Simulation summary

Compound & Symmetry & Case & Method & Vacancy-induced change in total magnetic moment [μ_B] \\
\hline
rhombohedral ordered Ga0.5Al1.5O3 & R3, rhombohedral & neutral vacant oxygen site & r²SCAN & 0.00 \\
Ag2BiCuAl4O12 & Immm & neutral O vacancy & r²SCAN & 2 \\
Pt11Ge6 & C222 & neutral Pt vacancy & r²SCAN & 0.00 \\
tetragonal Sc4Ti15WN20 & P4/m, tetragonal & neutral vacant nitrogen site & r²SCAN & 0.00 \\